First-principles data

vdW-DF-cx gives neutral Vac$_{Te}$ in Mo$_2$Se$_3$Te [P3m1] (24-atom cell, chemical potentials of the pure elements) (remark: doubtful: it includes the strain energy of another functional's geometry) a defect formation energy of 2.04 eV.
Experimentally, the (110) surface of GaP (F-43m) has a surface energy of 1.5 J/m² (single crystal, (110) face, indentation bend fracture). LDA (VWN) predicts that the (110) surface of zinc-blende GaP [F-43m] (9.6 Å film) (remark: doubtful: it includes the strain energy of another functional's geometry) has an E$_{surf}$ of 1.00 J m-2.
DFT-PBEsol predicts that Mg2SiGeO6 [Cm] (remark: doubtful) has a mean interatomic distance between germanium and its 4 nearest neighbouring atoms of 1.764 Å.
optB88-vdW predicts that the ZnSb$_2$(001) surface [Pa$\bar{3}$] (slab thickness = 9.8 Å) has a density of electronic states g(E) within roughly 0.2 eV on either side of the Fermi level of 0.336 states/eV per atom.
DFT-r2SCAN predicts that neutral Vac$_{Ge}$ (next to 3 Si and 1 Sn) in SnGeSi [P3m1] (simulation box of 24 atoms) has a density of electronic states g(E) within roughly 0.4 eV on either side of the Fermi level of 0.261 states/eV per atom.
DFT-PBEsol gives the (10-10) surface of Ti2Ga [P63/mmc] (7.8 Å film) a mean nearest-neighbour distance of 2.572 Å, a film thickness t from the outermost nuclear positions of 6.458 Å and a minimum distance between any two atoms of 2.545 Å.
DFT-PBE predicts that the anatase hafnia(001) surface [I4$_1$/amd] (slab thickness = 7.9 Å) has a VBM depth below vacuum of 5.90 eV.
DFT-PBE gives the AlGa$_2$As$_3$(11$\bar{2}$0) surface [P3m1] (slab thickness = 8.1 Å) an electron affinity of 3.99 eV.
DFT-PBEsol predicts that neutral F$_{i}$ in Ge$_2$BiSbTe$_5$ [Cm] (simulation box of 36 atoms) has a greatest distance moved by any host atom of 0.358 Å.
DFT (LDA) gives In$_{Ge}$ in a sheet of PbAl$_2$GeI$_2$ (1 out of 4) a calculated gap between the highest occupied and lowest unoccupied levels of 0.000 eV.
PET-OMat-S (machine-learned potential) predicts that the Sn$_5$SeTe$_4$(11$\bar{2}$0) surface [R$\bar{3}$m] (slab thickness = 4.4 Å) has an E$_{surf}$ of 0.14 J m-2.
Experimentally, NbSi2 (P6222) has a work function of 4.34 eV. DFT-PBEsol predicts that the C40 niobium disilicide(0001) surface (slab thickness = 4.4 Å) has a work function of 4.40 eV.